DFT results

At the r²SCAN+rVV10 level, h-BN-like Zn₀.₆₇Mg₀.₃₃O with 4.17% Al and 2.08% compensating vacancies on the cation sublattice, constrained to be planar (fully relaxed Zn₂₉Mg₁₆Al₂O₄₈ supercell, one special quasi-random structure) shows a mean Bader charge of Zn of 1.30 e, a mean Bader charge of Mg of 1.74 e, a mean Bader charge of Al of 2.58 e and a mean Bader charge of O of -1.48 e. According to ωB97M-V//ωB97X-D3(BJ), SnCl₂ + SiHCl₃ → Sn(SiCl₃)Cl + HCl (silylation, gas phase) (remark: not checked against measurements) has a reaction enthalpy at 298 K of 127.0 kJ/mol, a Gibbs energy of reaction at 100 °C and 1 bar of 129.5 kJ/mol, a Gibbs energy of reaction at 200 °C and 1 bar of 131.2 kJ/mol, a Gibbs energy of reaction at 300 °C and 1 bar of 132.9 kJ/mol and a Gibbs energy of reaction at 400 °C and 1 bar of 134.7 kJ/mol. At the r²SCAN+rVV10 on rev-vdW-DF2 geometries level, an ordered monolayer of the sulfonic acid C8H18O3S (R-SO3H → RSO3* + ½ H2, R = octyl) on uncoated TiN(100) substrate (coverage 4.48 molecules nm⁻², 2 per surface cell) (remark: not checked against measurements) shows a reaction energy per molecule (from the uncoated surface and the gas, negative if favourable) of -3.55 eV and a work function of the uncoated surface of 2.78 eV. According to PBEsol ΔSCF on r²SCAN geometries, an O atom (bonded to 4 Hf at 2.15 to 2.33 Å; 2.4 Å from the defect's centre; 4.1 Å into the monoclinic HfO2(010) from the electrode's outer plane) at H on O's site (1.8 Å into the monoclinic HfO2(010) from the electrode's outer plane) in a stack of monoclinic HfO2(010) between Mo(110) electrodes with 5.6 more O per nm² (remark: atoms' shifts narrowly missed their lab check; one small model of the interface; the oxide's binding energies are probably too high) has a core-level O 1s binding energy (from the Fermi level, calibrated to one measured line) of 531.43 eV. At the DFT (PBEsol) level, an ordered alloy with N substituting for 1 of 8 P atoms in indium phosphide (InP) (space group F4̄3m) (In₈P₇N (F4̄3m), uncharged cell, pure shear stress on (111) along [112̄], other stresses zero) (remark: not checked against measurements; earlier instabilities weren't tested) shows an ideal shear strength (first peak of the true stress) of 3.51 GPa, an engineering shear strain at the peak stress of 28 % and a change in the ideal shear strength from the pure host's of -11.6 %. At the harmonic transition-state theory on r²SCAN+rVV10//rev-vdW-DF2 level, the dissociation of adsorbed MoBr₄ into adsorbed MoBr₃ and Br on CO-precovered Mo(110) (10.7 CO per nm²) (surface cell area 1.12 nm²) (remark: the same calculation in rev-vdW-DF2 missed its lab check on clean surfaces' barriers; it may split as it lands; a ligand has nearly left the adsorbed molecule; may be too fast, as any rise to the separated fragments isn't counted) shows a log10 of the forward rate constant in s⁻¹ (200 °C) of 8.0, a log10 of the forward rate constant in s⁻¹ (300 °C) of 8.7 and a log10 of the forward rate constant in s⁻¹ (400 °C) of 9.3. At the PBE0-D3(BJ)/SMD//B3LYP-D4 level, the aqueous cleavage of the Si-O bond of Si(OSiH3)2(OH)-OH (a cluster model of SiO2) by H2PO4⁻ (3 further explicit waters, etchant at 1 mol/L, associative path) (remark: this method missed its lab check) shows a Gibbs energy of the reactant complex relative to the separated reactants (25 °C) of 3.7 kJ/mol, a Gibbs energy of the first transition state relative to the separated reactants (Si-O forms, 25 °C) of 36.1 kJ/mol, a Gibbs energy of the first intermediate relative to the separated reactants (adduct, 25 °C) of 32.9 kJ/mol, a Gibbs energy of the second transition state relative to the separated reactants (H transfer, 25 °C) of 44.2 kJ/mol, a Gibbs energy of the second intermediate relative to the separated reactants (adduct, 25 °C) of 43.8 kJ/mol and a Gibbs energy of the third transition state relative to the separated reactants (Si-O breaks, 25 °C) of 46.1 kJ/mol. According to r²SCAN+rVV10, the band of the Si-N stretch of NH2 bonded to Hf and Si (mixed with the rock of NH2 bonded to Hf and Si; one mode per cell) at the reacting site after the step N-H* + HfCl4 → N-HfCl3* + HCl on (101̄0) surface of β-Si₃N₄ bearing 4.5 NH₂ and 4.5 NH per square nanometer (cell area 1.3 nm²) (remark: not checked against measurements; the product may have lower forms) has an infrared intensity (per cell, field normal to the surface) of 4.1 km/mol.